Simulation summary

r2SCAN+rVV10 run on amorphous Al3O3N network, reaction Al-O + HCl → Al-Cl + H-O of one molecule with one Al-O bond, at one 1.76 Å bond picked as typical, with the attacked Al bonded to 2 O and 2 N, and the leaving O to 3 Al at angles of 93° and 137° to the bond, in the product (remark: a learned potential made the glass; other bonds change too; the attacked bond doesn't fully break) finished: q_Bader(attacked Al) = 2.44 e, net Bader charge on the departing O = -1.55 e, Bader charge on the Cl atom of the molecule = -0.88 e, q_Bader(transferred H) = 0.65 e
r2SCAN+rVV10 run on amorphous Zr2Al2O7 network, reaction Al-O + H2 → Al-H + H-O of one molecule with one Al-O bond, once reacted, for a typical 1.83 Å bond whose attacked Al has 5 O neighbours and whose leaving O has 2 Al and 1 Zr neighbours at 105° and 152° to the bond (remark: a learned potential made the glass; other bonds change too) finished: q_Bader(attacked Al) = 2.48 e, net Bader charge on the departing O = -1.48 e, Bader effective charge of the attacking H atom from the molecule = -0.67 e, q_Bader(transferred H) = 0.61 e
r2SCAN+rVV10 run on amorphous LaAlO3 network, reaction Al-O + H2S → Al-SH + H-O of one molecule with one Al-O bond, clean amorphous host at a representative Al–O bond (1.72 Å), attacked Al environment 4 O, leaving O environment 1 Al + 2 La at 127° and 127° to the bond (remark: a learned potential made the glass) finished: q_Bader(attacked Al) = 2.47 e, net Bader charge on the departing O = -1.54 e